Computed values

compound & symmetry & functional & result \\
\hline
Cu2FeTi3S8 & R-3m, No. 166 & r2SCAN & Cu 3d projected DOS at the Fermi level (states/eV per Cu atom) 0.084; Fe 3d projected DOS at the Fermi level (states/eV per Fe atom) 1.66; Ti 3d projected DOS at the Fermi level (states/eV per Ti atom) 0.95; S 3p projected DOS at the Fermi level (states/eV per S atom) 0.086 \\
Hf6ZnSe2 & P-62m, No. 189 & r2SCAN & Hf 5d projected DOS at the Fermi level (states/eV per Hf atom) 0.49; Zn 3d projected DOS at the Fermi level (states/eV per Zn atom) 0.021; Se 4p projected DOS at the Fermi level (states/eV per Se atom) 0.065 \\
Sc4GeSe3 & I4/mmm, No. 139 & r2SCAN & Sc 3d projected DOS at the Fermi level (states/eV per Sc atom) 0.72; Ge 4s projected DOS at the Fermi level (states/eV per Ge atom) 0.002; Ge 4p projected DOS at the Fermi level (states/eV per Ge atom) 0.10; Se 4p projected DOS at the Fermi level (states/eV per Se atom) 0.052 \\
Mg2IrGe & P6_3/mmc, No. 194 & r2SCAN & Ir 5d projected DOS at the Fermi level (states/eV per Ir atom) 0.34; Ge 4s projected DOS at the Fermi level (states/eV per Ge atom) 0.036; Ge 4p projected DOS at the Fermi level (states/eV per Ge atom) 0.34 \\
Ag3ReBr2Cl6 & C2/m, No. 12 & r2SCAN+rVV10 & Ag 4d projected DOS at the Fermi level (states/eV per Ag atom) 0.31; Re 5d projected DOS at the Fermi level (states/eV per Re atom) 0.78; Br 4p projected DOS at the Fermi level (states/eV per Br atom) 0.46; Cl 3p projected DOS at the Fermi level (states/eV per Cl atom) 0.19 \\
Sc2TaFe & P4mm, No. 99 & r2SCAN & Sc 3d projected DOS at the Fermi level (states/eV per Sc atom) 1.00; Ta 5d projected DOS at the Fermi level (states/eV per Ta atom) 0.87; Fe 3d projected DOS at the Fermi level (states/eV per Fe atom) 0.61 \\
HfZr2Co2 & P4/mbm, No. 127 & r2SCAN & Hf 5d projected DOS at the Fermi level (states/eV per Hf atom) 1.27; Zr 4d projected DOS at the Fermi level (states/eV per Zr atom) 0.94; Co 3d projected DOS at the Fermi level (states/eV per Co atom) 0.71 \\
Y2Pt3AuSi4 & P-4m2, No. 115 & r2SCAN & Y 4d projected DOS at the Fermi level (states/eV per Y atom) 0.56; Pt 5d projected DOS at the Fermi level (states/eV per Pt atom) 0.20; Au 5d projected DOS at the Fermi level (states/eV per Au atom) 0.13; Si 3p projected DOS at the Fermi level (states/eV per Si atom) 0.29 \\
LaCu4Al2 & I4/mmm, No. 139 & r2SCAN & La 5d projected DOS at the Fermi level (states/eV per La atom) 0.77; La 4f projected DOS at the Fermi level (states/eV per La atom) 0.083; Cu 3d projected DOS at the Fermi level (states/eV per Cu atom) 0.10; Al 3p projected DOS at the Fermi level (states/eV per Al atom) 0.42 \\
Y3AsP2 & I4/mmm & r2SCAN & Y 4d projected DOS at the Fermi level (states/eV per Y atom) 0.074; As 4s projected DOS at the Fermi level (states/eV per As atom) 0.00; As 4p projected DOS at the Fermi level (states/eV per As atom) 0.087; P 3p projected DOS at the Fermi level (states/eV per P atom) 0.066 \\
Mg4In3Sn & Pmma, No. 51 & r2SCAN & In 5s projected DOS at the Fermi level (states/eV per In atom) 0.12; In 5p projected DOS at the Fermi level (states/eV per In atom) 0.45; Sn 5s projected DOS at the Fermi level (states/eV per Sn atom) 0.084; Sn 5p projected DOS at the Fermi level (states/eV per Sn atom) 0.41 \\
BaMgAg4Zn2 & R-3m & r2SCAN & Ba 5d projected DOS at the Fermi level (states/eV per Ba atom) 1.11; Ag 4d projected DOS at the Fermi level (states/eV per Ag atom) 0.037; Zn 3d projected DOS at the Fermi level (states/eV per Zn atom) 0.006 \\
NiRuAs6 & C2/m, No. 12 & r2SCAN & Ni 3d projected DOS at the Fermi level (states/eV per Ni atom) 0.064; Ru 4d projected DOS at the Fermi level (states/eV per Ru atom) 0.030; As 4s projected DOS at the Fermi level (states/eV per As atom) 0.005; As 4p projected DOS at the Fermi level (states/eV per As atom) 0.018 \\
NdMn4Al8 & I4/mmm, No. 139 & r2SCAN & Nd 5d projected DOS at the Fermi level (states/eV per Nd atom) 0.31; Mn 3d projected DOS at the Fermi level (states/eV per Mn atom) 0.54; Al 3p projected DOS at the Fermi level (states/eV per Al atom) 0.14 \\
Ta4MnSi & P4/mcc, No. 124 & r2SCAN & Ta 5d projected DOS at the Fermi level (states/eV per Ta atom) 0.81; Mn 3d projected DOS at the Fermi level (states/eV per Mn atom) 0.70; Si 3p projected DOS at the Fermi level (states/eV per Si atom) 0.12 \\
Sc2PdAl3 & P6_3/mmc, No. 194 & r2SCAN & Sc 3d projected DOS at the Fermi level (states/eV per Sc atom) 1.17; Pd 4d projected DOS at the Fermi level (states/eV per Pd atom) 0.27; Al 3p projected DOS at the Fermi level (states/eV per Al atom) 0.21 \\
ScRh3O6 & Cmmm, No. 65 & r2SCAN & Sc 3d projected DOS at the Fermi level (states/eV per Sc atom) 0.023; Rh 4d projected DOS at the Fermi level (states/eV per Rh atom) 0.80; O 2p projected DOS at the Fermi level (states/eV per O atom) 0.17 \\
Fe4Ir2InSi & P-4m2, No. 115 & r2SCAN & Fe 3d projected DOS at the Fermi level (states/eV per Fe atom) 0.61; Ir 5d projected DOS at the Fermi level (states/eV per Ir atom) 0.50; In 5s projected DOS at the Fermi level (states/eV per In atom) 0.023; In 5p projected DOS at the Fermi level (states/eV per In atom) 0.20; Si 3p projected DOS at the Fermi level (states/eV per Si atom) 0.20 \\
Y2AuAl & P4/mmm & r2SCAN & Y 4d projected DOS at the Fermi level (states/eV per Y atom) 0.76; Au 5d projected DOS at the Fermi level (states/eV per Au atom) 0.17; Al 3p projected DOS at the Fermi level (states/eV per Al atom) 0.54 \\
RhPd3 & I4/mmm, No. 139 & r2SCAN & Rh 4d projected DOS at the Fermi level (states/eV per Rh atom) 1.16; Pd 4d projected DOS at the Fermi level (states/eV per Pd atom) 0.68 \\
Co23B6 & Fm-3m, No. 225 & r2SCAN & Co 3d projected DOS at the Fermi level (states/eV per Co atom) 0.85; B 2p projected DOS at the Fermi level (states/eV per B atom) 0.21 \\
Sc10Si3As3 & P-62m & r2SCAN & Sc 3d projected DOS at the Fermi level (states/eV per Sc atom) 0.89; Si 3p projected DOS at the Fermi level (states/eV per Si atom) 0.064; As 4s projected DOS at the Fermi level (states/eV per As atom) 0.005; As 4p projected DOS at the Fermi level (states/eV per As atom) 0.043 \\
Ag3GeF8 & C222, No. 21 & r2SCAN & Ag 4d projected DOS at the Fermi level (states/eV per Ag atom) 1.17; Ge 4s projected DOS at the Fermi level (states/eV per Ge atom) 0.002; Ge 4p projected DOS at the Fermi level (states/eV per Ge atom) 0.003; F 2p projected DOS at the Fermi level (states/eV per F atom) 0.19 \\
Hf3Mo2Zn & Cmmm, No. 65 & r2SCAN & Hf 5d projected DOS at the Fermi level (states/eV per Hf atom) 0.67; Mo 4d projected DOS at the Fermi level (states/eV per Mo atom) 1.02; Zn 3d projected DOS at the Fermi level (states/eV per Zn atom) 0.021 \\